When NiAs-type SnPt is calculated with DFT-PBEsol, the Wulff-averaged surface energy is 1.229 J m⁻², the Wulff area fraction of the main facet family is 43 %, the ECS flatness is 1, the Wulff shape elongation is 1.27, the degree of sphericity of the equilibrium crystal habit is 0.95 and the E_f of a 5 nm nanoparticle is -0.392 eV per atom.
When Rh2DyGe2 [I4/mmm, #139] is calculated with DFT-r2SCAN, the volume is 17.3 Å³/atom.
When GaPu2 [P6_3/mmc, #194] is calculated with DFT-r2SCAN, the shear modulus of elasticity is 30 GPa and the Young's modulus is 76 GPa.
When ZrCa4N4 [P-1, #2] is calculated with DFT-r2SCAN, the volume is 17.0 Å³/atom.
When YScO2 [R-3m] is calculated with DFT-r2SCAN, the theoretical density is 4.12 g/cc, the signed distance to the hull of all other phases (positive above) is 67 meV atom⁻¹ and the atomisation energy per atom is 6.61 eV per atom.
We ran G0W0 with the Bethe-Salpeter equation (from r²SCAN) on GeTe2O6 [P2_1/c, #14] and found that its calculated optical bandgap at the G0W0/BSE level is 5.39 eV, its lowest direct exciton energy (G0W0+BSE) is 5.43 eV and its calculated exciton binding energy included in the optical gap is 0.89 eV.
When V4Nb4CrBa7O24 [C2, #5] is calculated with DFT-HSE06, the theoretical density is 6.23 g/cc and the signed distance to the hull of all other phases (positive above) is 46 meV atom⁻¹.
When Al4BaS7 [Pmn2_1, #31] is calculated with DFT-r2SCAN, the magnetic moment per atom is 0.00 μ_B/atom.
When L12 Ni3Si (221) (treated as non-magnetic) is calculated with DFT-r2SCAN, the surface energy is 2.42 J m⁻².
We ran DFT-r2SCAN on Cu5SrP3 [Cmcm, #63] and found that its shear modulus of elasticity is 46 GPa and its Young's modulus is 120 GPa.
When MgSr2TeO6 [C2/m, #12] (start: r²SCAN) is calculated with GW (G₀W₀@r²SCAN), the calculated band-gap energy is 5.60 eV.
When InCu6Ge [Pmm2, #25] is calculated with DFT-r2SCAN, the theoretical density is 9.02 g/cc, the signed distance to the hull of all other phases (positive above) is 28 meV atom⁻¹, the atomisation energy per atom is 3.69 eV per atom and the density of states at the Fermi level is 0.29 per eV per atom.
We ran r²SCAN+rVV10 on Zr8C3N2 [C2/m] and found that its magnetic moment per atom is 0.00 μ_B/atom.
We ran r²SCAN+rVV10 on CuYBaTe3 [Cmcm, #63] (remark: another defect is cheaper) and found that its lowest antisite pair formation energy is 2.08 eV.
When Zr4Sc3N8 [C2/m, #12] is calculated with r²SCANh, the theoretical density is 5.48 g/cc and the signed distance to the hull of all other phases (positive above) is 95 meV atom⁻¹.
We ran DFT-r2SCAN on Sc2SbO [Pmmn, #59] and found that its theoretical density is 5.24 g/cc, its signed distance to the hull of all other phases (positive above) is 45 meV atom⁻¹, its atomisation energy per atom is 5.51 eV per atom and its density of states at the Fermi level is 0.40 per eV per atom.
We ran r²SCAN+rVV10 on Zn4Cu7Ge [P-1, #2] and found that its bulk elastic modulus is 142 GPa.
We ran a hydrogen-like model (on r²SCAN's band mass) on Cu at an interstitial site in CoSbS [P2_13, #198] (remark: a hydrogen-like estimate) and found that its donor depth below Ec is 0.06 eV.
When Sc4InSe6 [Cmcm] is calculated with r²SCAN+rVV10, the shear modulus of elasticity is 33 GPa and the Young's modulus is 81 GPa.
We ran DFT-HSE06 on In2MgCu2S5 [C222, #21] and found that its calculated band-gap energy is 1.54 eV.
We ran r²SCAN+rVV10 on CdMg3Te4 [P-43m, #215] and found that its ΔHf is -0.90 eV per atom.
We ran DFT-r2SCAN on PdIr2 (01-11) [P-3m1, #164] and found that its work function φ is 5.37 eV.
We ran r²SCAN+rVV10 on Sc3Te (041) [Cmcm, #63] and found that its work function φ is 3.54 eV.
We ran DFT-HSE06 on Al7Ag16SbB8O32 [I-4, #82] and found that its calculated band gap with SOC is 1.18 eV, its theoretical density is 6.13 g/cc and its signed distance to the hull of all other phases (positive above) is 124 meV atom⁻¹.